First-principles data

monoclinic Pt$_5$S (C2/m) by r²SCAN => lowest zone-center optical phonon frequency (negative if imaginary) -154.0 cm⁻¹
tetragonal Sn$_3$AgNi$_4$Ca$_2$ (P-4m2) by PET-OMat-S (machine-learned potential) => lowest zone-center optical phonon frequency (negative if imaginary) -32.47 cm⁻¹
hexagonal Pd$_3$TiSiGe (P-6m2) by MACE-MPA-0 (machine-learned potential) => lowest zone-center optical phonon frequency (negative if imaginary) -95.40 cm⁻¹
Ca2Pd2GaSn3 (Cm) by PET-OMat-S (machine-learned potential) => lowest zone-center optical phonon frequency (negative if imaginary) 58.24 cm⁻¹
TiSSe, sheet, +4% uniaxial strain in its plane, at right angles to a shortest lattice vector by SevenNet-l3i5 (machine-learned potential) => lowest zone-center optical phonon frequency (negative if imaginary) 98.54 cm⁻¹
tetragonal ordered Si$_{0.25}$Ge$_{0.75}$ (P-4m2) by PET-OMat-S (machine-learned potential) => lowest zone-center optical phonon frequency (negative if imaginary) 88.15 cm⁻¹
tetragonal PbNb$_2$Ti (P4$_2$/mmc) by HSE06 => lowest zone-center optical phonon frequency (negative if imaginary) 64.66 cm⁻¹
orthorhombic Ni$_4$FePt (Pmmm) by MACE-MPA-0 (machine-learned potential) => lowest zone-center optical phonon frequency (negative if imaginary) 82.89 cm⁻¹
monoclinic AlAgMgTe$_3$ (Cm) by PET-MAD-S 1.6 (machine-learned potential) => lowest zone-center optical phonon frequency (negative if imaginary) 38.14 cm⁻¹
monoclinic ordered BiTa$_{0.5}$Nb$_{0.5}$O$_4$ (P2/c) by SevenNet-l3i5+D3(BJ) (machine-learned potential) => lowest zone-center optical phonon frequency (negative if imaginary) 42.30 cm⁻¹
IrAuF6 (R-3) by MACE-MPA-0 (machine-learned potential) => lowest zone-center optical phonon frequency (negative if imaginary) 70.52 cm⁻¹
cubic Ga$_3$Y (Pm-3m) by r²SCAN => lowest zone-center optical phonon frequency (negative if imaginary) 76.83 cm⁻¹